First-principles data

| Formula | Space group | System | Method | n_film(365 nm) | k (film, λ = 365 nm) |
|---|---|---|---|---|---|
| HfZnAl | No. 74 | gap: HSE06, wavelength: 365, period: 100, width: 30, height: 150 | PBEsol, with independent particles | 2.84 | 2.80 |
| Mg₂Ag₆In | No. 136 | gap: HSE06, wavelength: 365, period: 100, width: 30, height: 150 | PBEsol, with independent particles | 0.92 | 2.65 |
| BaW₂O₆ | No. 63 | gap: HSE06, wavelength: 365, period: 100, width: 30, height: 150 | r2SCAN, with independent particles | 1.73 | 0.03 |
| B1 lanthanum monoselenide | - | gap: HSE06, wavelength: 365, period: 100, width: 30, height: 150 | PBEsol, with independent particles | 2.28 | 0.46 |
| InRuO₄ | No. 13 | gap: own, wavelength: 365, period: 100, width: 30, height: 150 | r2SCAN, with independent particles | 2.39 | 1.21 |
| Ba₅V₅O₁₄ | No. 164 | gap: own, wavelength: 365, period: 100, width: 30, height: 150 | r2SCAN with the gap of VASP's r2SCAN, with independent particles | 2.23 | 0.11 |
| ZnGaPS | No. 160 | gap: G0W0, wavelength: 365, period: 100, width: 30, height: 150 | r2SCAN with the gap of G0W0 from r2SCAN, with independent particles | 3.23 | 0.11 |
| Co(SO₄)F | No. 2 | gap: G0W0, wavelength: 365, period: 100, width: 30, height: 150 | r2SCAN+rVV10 with the gap of VASP's G0W0 from r2SCAN, with independent particles | 1.69 | 0.94 |
| zinc-blende indium(III) antimonide | - | gap: G0W0, wavelength: 365, period: 100, width: 30, height: 150 | r2SCAN+rVV10 with the gap of G0W0 from r2SCAN, with independent particles | 3.95 | 1.86 |
| Ca₄GdBi₃ | No. 188 | gap: HSE06, wavelength: 365, period: 100, width: 30, height: 150 | r2SCAN, with independent particles | 2.77 | 2.37 |
| Re3N | P-6m2 | gap: HSE06, wavelength: 365, period: 100, width: 30, height: 200 | r2SCAN+rVV10, with independent particles | 4.40 | 2.67 |
| Li₄Ni₃Ti₃Nb₂O₁₆ | No. 1 | gap: HSE06, wavelength: 365, period: 100, width: 30, height: 150 | r2SCAN+U with the gap of HSE06, with independent particles | 2.27 | 0.00 |
| FeTa3S6 | P6322 | gap: HSE06, wavelength: 365, period: 100, width: 30, height: 150 | r2SCAN, with independent particles | 3.35 | 1.51 |
| Ca₂TiRuO₆ | No. 14 | gap: HSE06, wavelength: 365, period: 100, width: 30, height: 150 | r2SCAN, with independent particles | 2.42 | 1.05 |
| Sr₂W₂N₅ | No. 46 | gap: HSE06, wavelength: 365, period: 100, width: 30, height: 150 | r2SCAN, with independent particles | 3.05 | 1.68 |
| Sc₄CoTe | No. 62 | gap: HSE06, wavelength: 365, period: 100, width: 30, height: 150 | r2SCAN+rVV10, with independent particles | 2.33 | 2.27 |
| Zn2Sn2Sb3As | C2 | gap: HSE06, wavelength: 365, period: 100, width: 30, height: 250 | r2SCAN with the gap of HSE06, with independent particles | 3.78 | 2.07 |
| NbTe2 | P63mc | gap: HSE06, wavelength: 365, period: 100, width: 30, height: 300 | r2SCAN, with independent particles | 3.96 | 2.06 |
| V2Cu | I4/mmm | gap: HSE06, wavelength: 365, period: 100, width: 30, height: 150 | r2SCAN, with independent particles | 2.63 | 3.25 |
| inverse trirutile Cr₂WO₆ | - | gap: G0W0, wavelength: 365, period: 100, width: 30, height: 150 | r2SCAN+U with the gap of VASP's G0W0 from r2SCAN, with independent particles | 2.98 | 0.76 |
| La₄Co₂Sn₅ | No. 12 | gap: HSE06, wavelength: 365, period: 100, width: 30, height: 150 | r2SCAN, with independent particles | 2.48 | 2.56 |
| Zn3CoFe8O16 | R3m | gap: HSE06, wavelength: 365, period: 100, width: 30, height: 150 | r2SCAN+U with the gap of HSE06, with independent particles | 2.61 | 0.29 |
| GdPdBi | F-43m | gap: own, wavelength: 365, period: 100, width: 30, height: 150 | r2SCAN, with independent particles | 3.03 | 2.02 |
| γ-Fe₂WO₆ | - | gap: own, wavelength: 365, period: 100, width: 30, height: 150 | r2SCAN+U, with independent particles | 3.16 | 1.02 |